First-principles data

| compound | space group | case | theory | remark | result |
|---|---|---|---|---|---|
| B2 NiAl | - | Hf_Ni, site fraction 1/16 | optB86b-vdW | - | D(E) averaged from about 0.4 eV below to about 0.4 eV above EF 0.534 states/eV per atom |
| CrTi2ZrN4 | P4/mmm, #123 | Nb_Zr, site fraction 1/4 | PBEsol | - | D(E) averaged from about 0.4 eV below to about 0.4 eV above EF 0.424 states/eV per atom; spin polarization P close to the Fermi level 6.10 %; largest local spin magnetic moment μ_spin 2.255 Bohr magnetons |
| Sc4SnSbTe2 | P2/m | Br substituting for Te (site 1 of 2), 25% Br | PBEsol | - | D(E) averaged from about 0.4 eV below to about 0.4 eV above EF 0.460 states/eV per atom |
| Mg4IrCu | I422, #97 | Ag_Mg, site fraction 1/32 | r2SCAN | - | D(E) averaged from about 0.4 eV below to about 0.4 eV above EF 0.267 states/eV per atom |
| MgTi2Pd9 | P4/mmm, #123 | V_Ti^{0}, periodic cell with 48 atoms | r2SCAN | - | D(E) averaged from about 0.4 eV below to about 0.4 eV above EF 0.716 states/eV per atom |
| Ti2Nb2GaC3 | P63/mmc, #194 | - | LDA | - | D(E) averaged from about 0.4 eV below to about 0.4 eV above EF 0.457 states/eV per atom |
| SrAg3Al2 | P6/mmm | - | PBEsol | - | D(E) averaged from about 0.4 eV below to about 0.4 eV above EF 0.450 states/eV per atom |
| La2ZnGe | Fm-3m, #225 | H_i^{0}, periodic cell with 32 atoms | PBEsol | - | D(E) averaged from about 0.4 eV below to about 0.4 eV above EF 0.694 states/eV per atom |
| Ti2Zn3Al3 | Pmmm, #47 | - | optB88-vdW | doubtful: the average over energy may be far from the value at the Fermi level itself, and can even change the other way | D(E) averaged from about 0.4 eV below to about 0.4 eV above EF 0.357 states/eV per atom |
| SnSi3CGe3 | Pmm2 | - | LDA | - | D(E) averaged from about 0.4 eV below to about 0.4 eV above EF 0.159 states/eV per atom |
| AuAg8In3 | P3m1, #156 | - | HSE12 | doubtful | D(E) averaged from about 0.4 eV below to about 0.4 eV above EF 0.186 states/eV per atom |
| Sc3BC3 | P4/mmm, #123 | V_C^{0} (next to 6 Sc), periodic cell with 28 atoms | r2SCAN | - | D(E) averaged from about 0.4 eV below to about 0.4 eV above EF 0.299 states/eV per atom |
| VMoC | P3m1 | neutral V vacancy, 27-atom cell | PBEsol | - | D(E) averaged from about 0.4 eV below to about 0.4 eV above EF 0.572 states/eV per atom |
| Mg4YCu2 | R-3m, #166 | V_Y^{0}, periodic cell with 28 atoms | r2SCAN+SOC | - | D(E) averaged from about 0.4 eV below to about 0.4 eV above EF 0.437 states/eV per atom |
| AgCu5P | P4/mmm | neutral Ag vacancy, 28-atom cell | HSE06 | - | D(E) averaged from about 0.4 eV below to about 0.4 eV above EF 0.257 states/eV per atom |
| LaY5As6 | C2/m | - | HISS | - | D(E) averaged from about 0.4 eV below to about 0.4 eV above EF 0.040 states/eV per atom |
| AuGa2Se4 | P-42m, #111 | - | PBEsol | - | D(E) averaged from about 0.4 eV below to about 0.4 eV above EF 0.431 states/eV per atom |
| Ti4TaW13 | Cm, #8 | distant dopant pair | PBEsol | - | D(E) averaged from about 0.4 eV below to about 0.4 eV above EF 0.765 states/eV per atom |
| La3Al2 | P4/mbm, #127 | - | r2SCAN | - | D(E) averaged from about 0.4 eV below to about 0.4 eV above EF 1.128 states/eV per atom |
| Ni2CuAl3 | P4/mmm, #123 | - | r2SCAN | - | D(E) averaged from about 0.4 eV below to about 0.4 eV above EF 0.288 states/eV per atom |
| La2Rh3AuSb4 | C222, #21 | - | vdW-DF-cx | - | D(E) averaged from about 0.4 eV below to about 0.4 eV above EF 0.509 states/eV per atom |
| Au3In3Sn | R-3 | - | r2SCAN | - | D(E) averaged from about 0.4 eV below to about 0.4 eV above EF 0.378 states/eV per atom |
| Zr5Ga2C3 | C2/m, #12 | - | HSE06 | - | D(E) averaged from about 0.4 eV below to about 0.4 eV above EF 0.244 states/eV per atom |
| Nb3V2C2N3 | P3m1, #156 | Va_Nb^{0} (site 3 of 3), periodic cell with 40 atoms | LDA | - | D(E) averaged from about 0.4 eV below to about 0.4 eV above EF 0.466 states/eV per atom |
| Ti2In5 | P4/mbm | Nb substituting for Ti, 1 in 8 | PBEsol | - | D(E) averaged from about 0.4 eV below to about 0.4 eV above EF 0.622 states/eV per atom |
| Cu3AsSe4 | Pmn21, #31 | - | r2SCAN | - | D(E) averaged from about 0.4 eV below to about 0.4 eV above EF 0.300 states/eV per atom |
| Ru3CuAl6 | Amm2, #38 | Al_Ru^{0} (next to 9 Al, 4 Cu and 1 Ru), periodic cell with 30 atoms | r2SCAN+rVV10 | - | D(E) averaged from about 0.4 eV below to about 0.4 eV above EF 0.247 states/eV per atom |
| YScAgIn | F-43m, #216 | Sc_Y^{0}, periodic cell with 32 atoms | PBEsol | - | D(E) averaged from about 0.4 eV below to about 0.4 eV above EF 0.869 states/eV per atom |
| ScZnIn | P31m, #157 | Ag_Zn (next to 3 In and 6 Sc), site fraction 1/9 | PBEsol | - | D(E) averaged from about 0.4 eV below to about 0.4 eV above EF 0.637 states/eV per atom |
| Zr2PdNi3In2 | P-4m2 | Hf substituting for Zr, 1 in 8 | r2SCAN+rVV10 | - | D(E) averaged from about 0.4 eV below to about 0.4 eV above EF 0.659 states/eV per atom |
| A15 Mo3Ir | - | - | GAM | - | D(E) averaged from about 0.4 eV below to about 0.4 eV above EF 1.118 states/eV per atom |
| AgRh5Se8 | I-4m2, #119 | V_Rh^{0} (4-fold site), periodic cell with 28 atoms | rev-vdW-DF2 | - | D(E) averaged from about 0.4 eV below to about 0.4 eV above EF 0.579 states/eV per atom |